## the reaction dmap* + HCOOH* → Hdmap* + HCOO* on Ni(111), Hdmap: 1-dimethylamino-2-propanol, dmap: 1-dimethylamino-2-propoxide
r²SCAN+rVV10//rev-vdW-DF2 results
remark: the same calculation in rev-vdW-DF2 missed its lab check; no saddle was found on the path
peak energy of the proposed reaction pathway with respect to the separately adsorbed reactants: 0.25 eV

## reaction HCl* + O* → OH* + Cl* on Mo/N-terminated β-Mo2N(001)
RPBE//rev-vdW-DF2 results
remark: no saddle, as the path falls straight to the products; the top lies below the separated reactants or products
peak energy of the proposed reaction pathway with respect to the separately adsorbed reactants: -0.19 eV